First-principles data

We ran DFT-r2SCAN on SrMgAu2Al2 (P-3m1) and found that its mean Bader charge (Sr) is 1.43 e, its mean Bader charge (Mg) is 1.60 e, its mean Bader charge (Au) is -2.74 e and its mean Bader charge (Al) is 1.22 e.
When Sc2AlF9 (P-3m1) is calculated with DFT-r2SCAN, the mean Bader charge (Sc) is 2.30 e, the mean Bader charge (Al) is 2.65 e and the mean Bader charge (F) is -0.81 e.
When TlHg5Cl11 (C2/m) is calculated with r2SCAN+rVV10, the mean Bader charge (Tl) is 0.80 e, the mean Bader charge (Hg) is 0.90 e and the mean Bader charge (Cl) is -0.48 e.
We ran DFT-r2SCAN on Sc4AlC2Bi (P-6m2) and found that its mean Bader charge (Sc) is 1.63 e, its mean Bader charge (Al) is -1.16 e, its mean Bader charge (C) is -2.24 e and its mean Bader charge (Bi) is -0.90 e.
When MnIr5 (Amm2) is calculated with DFT-r2SCAN, the mean Bader charge (Mn) is 0.92 e and the mean Bader charge (Ir) is -0.18 e.
We ran DFT-r2SCAN on Na2PdS8O26 (P21/c) and found that its mean Bader charge (Na) is 0.93 e, its mean Bader charge (Pd) is 1.07 e, its mean Bader charge (S) is 3.92 e and its mean Bader charge (O) is -1.32 e.
We ran DFT-r2SCAN on Cs2K4Be2O5 (C2/m) and found that its mean Bader charge (Cs) is 0.78 e, its mean Bader charge (K) is 0.80 e, its mean Bader charge (Be) is 1.73 e and its mean Bader charge (O) is -1.64 e.
When Ca2Pt4Al3Ge (P-4m2) is calculated with DFT-r2SCAN, the mean Bader charge (Ca) is 1.46 e, the mean Bader charge (Pt) is -2.22 e, the mean Bader charge (Al) is 1.92 e and the mean Bader charge (Ge) is 0.23 e.